DFT results

hcp Ir in P6_3/mmc, #194 / DFT (LDA) (remark: doubtful) / mean Fermi speed 5.457 10⁵ m/s
RhCu2Ag2 in C2/m / HSE12s / cell volume per atom 14.7 A^3/atom
ordered Mg0.5Cd0.5In2O4 in F-43m, #216 / PET-MAD-S 1.6 (machine-learned potential) / K0 146 GPa
La3Cd2Sn2 in Immm, #71 / DFT-PBEsol / density of states within about 0.4 eV of the Fermi energy 0.916 states/eV per atom / G_VRH 25.62 GPa / polycrystalline Young's modulus (Hill) 66.32 GPa / Γ-point frequency of the computational cell's topmost phonon branch 185.4 cm-1 / polycrystalline Poisson's ratio ν (Hill average) 0.294 / polycrystalline longitudinal elastic wave velocity vl 3.528 km/s
HfSiO4 in I4_1/amd, #141, +2% biaxial strain in the (001) plane / DFT (LDA) / calculated Eg 5.24 eV; vs experiment: unstrained HfSiO4 (amorphous): band gap 6.0 eV
LaYO3 in P-3m1, #164, at 2.5 GPa / DFT-PBEsol / cell volume per atom 14.3 A^3/atom
ZrAuAl2 in P4/mmm, #123, on the lattice of ZrAuGa2 / DFT-PBEsol / density of states within about 0.2 eV of the Fermi energy 0.398 states/eV per atom / mean Fermi speed 6.048 10⁵ m/s / unscreened plasma energy averaged over polarisation directions 5.082 eV / ab-plane unscreened plasma frequency 4.878 eV / intraband plasma frequency ωp (E ∥ c) 5.467 eV / ⟨ρλ⟩ (orientational average) 12.86 10⁻¹⁶ Ω m²
ordered Co2Hf0.5Zr0.5Ge2 in Cmmm, #65 / WC (remark: doubtful: it includes the strain energy of another functional's geometry) / formation energy -0.50 eV/atom